- Hg7In32Se24Tc in P1, no. 1, (011) face: r²SCAN+rVV10 surface energy γ 0.41 J m⁻²
- Na2O13Ti6 in C2/m, no. 12, (010) face: r2SCAN surface energy γ 0.91 J m⁻²
- Au3Zr in Pmmn, no. 59, (011) face: PBEsol surface energy γ 1.39 J m⁻²
- InGaAsP in R3m, (01-15) surface: r2SCAN surface energy γ 0.78 J m⁻²
- Y5Sn3 in P63/mcm, (10-10) surface: r2SCAN surface energy γ 1.18 J m⁻²
- As4CdSn2Zn in I-4, no. 82, (213) face: r2SCAN surface energy γ 0.72 J m⁻²
- AgInTe4Zn2 in I-4, no. 82, (100) face: r2SCAN surface energy γ 0.54 J m⁻²
- Zr5Sn3 in P63/mcm, (10-10) surface: r²SCAN+rVV10 surface energy γ 1.79 J m⁻²
- rhombohedral double perovskite Ba2BiO6Sb, (11-20) face: r²SCAN+rVV10 surface energy γ 0.90 J m⁻²
- As7Ca5Ni9 in P-6, no. 174, (11-20) face, no spin: r2SCAN surface energy γ 0.86 J m⁻²
- KS4SiY in P2_1, no. 4, (001) face: r2SCAN surface energy γ 0.18 J m⁻²
- BBi15O24 in P1, no. 1, (10-1) face: r2SCAN surface energy γ 0.20 J m⁻²
- calcite-type BFeO3 in R-3c, no. 167, (10-14) face: r²SCAN+U surface energy γ 0.86 J m⁻²
- Ga3La3Pt8 in Immm, no. 71, (011) face: r²SCAN+rVV10 surface energy γ 1.28 J m⁻²
- Mg16S15Te in I-43m, no. 217, (110) face: r2SCAN surface energy γ 0.62 J m⁻²
- A15 InNb3, (211) face: r2SCAN surface energy γ 1.92 J m⁻²
- Cu2S5Sr2Th in C2/m, no. 12, (10-1) face: r2SCAN surface energy γ 0.38 J m⁻²
- Cu2GeTeS2 in Cmc21, (010) surface: r2SCAN surface energy γ 0.30 J m⁻²
- Al4C2SeS in I-4, (101) surface: r2SCAN (remark: may be polar) surface energy γ 1.67 J m⁻²
- olivine-type GeInLiO4, (001) face: r2SCAN surface energy γ 1.12 J m⁻²
- GeSi7Ti4 in I2_12_12_1, no. 24, (010) face: r2SCAN surface energy γ 1.94 J m⁻²
- MnMo17N36 in Cm, (001) surface: r2SCAN (remark: may be polar) surface energy γ 1.90 J m⁻²
- MnNi4 in I4/m, no. 87, (101) face: r2SCAN surface energy γ 2.40 J m⁻²
- S5Sb2Te in Cmcm, no. 63, (100) face: r²SCAN+rVV10 surface energy γ 0.12 J m⁻²
- P4Sr3 in Fdd2, no. 43, (111) face: r²SCAN+rVV10 surface energy γ 0.75 J m⁻²
- ScZr2N2 in Immm, (103) surface: r2SCAN surface energy γ 1.46 J m⁻²
- Br3Ca3Sb in Pm-3m, no. 221, (310) face: r²SCAN+rVV10 surface energy γ 0.55 J m⁻²
- CuPtS2Sb in Cmc2_1, no. 36, (130) face: r²SCAN+rVV10 surface energy γ 0.80 J m⁻²
- In3NbTi4 in I4/mmm, no. 139, (100) face: r2SCAN surface energy γ 1.69 J m⁻²
- Hf2ZrSi2 in P4/mbm, (100) surface: r2SCAN surface energy γ 2.27 J m⁻²
- Sb3Zr5 in P6_3/mcm, no. 193, (10-12) face: r2SCAN surface energy γ 1.15 J m⁻²
- Ge2NaO6Sc in C2/c, no. 15, (11-1) face: r2SCAN surface energy γ 0.98 J m⁻²